DD-RSH-CAM gives NaAg4Br5 (sodium silver bromide) (I4/mmm) (+1.6% (001) biaxial strain, out-of-plane dimension fixed) a theoretical energy gap of 3.45 eV.
HSE06 gives Ta2VC3 (tantalum vanadium carbide) (P-3m1) a theoretical energy gap of 0.00 eV.
HSE06 gives RuWP2 (ruthenium tungsten phosphide) (P63/mmc) a theoretical energy gap of 0.00 eV.
HSE06 gives La2AuCu intermetallic (Fm-3m) a theoretical energy gap of 0.00 eV.
SG4 predicts that Bi1 S2 Sc3 Te4 (R3m) has a theoretical energy gap of 0.58 eV.
LDA predicts that CaMgTl2BrCl5 (P1) (at 2 GPa) has a theoretical energy gap of 3.36 eV.
DD-RSH-CAM predicts that Cs1 S1 Sc1 Se1 (R3m) has a theoretical energy gap of 2.86 eV.
MS2 gives Ga4 N3 Sb1 (Pm) a theoretical energy gap of 0.00 eV.
LDA predicts that Hf1 O8 Si2 Ti1 (I-4m2) has a theoretical energy gap of 2.73 eV.
AM05 gives ordered Sc0.25In0.75N (P-43m) a theoretical energy gap of 1.20 eV.
HSE06+D3 gives Al1 As1 Se1 Si1 (P3m1) a theoretical energy gap of 1.70 eV.
HISS predicts that wurtzite zinc sulfide (P63mc) (sheared by +6.75% between the [1-100] and [0001] axes) has a theoretical energy gap of 3.85 eV. In experiments on unstrained ZnS (2H, P63mc), the band gap is 3.91 eV (2 K, gap at Gamma).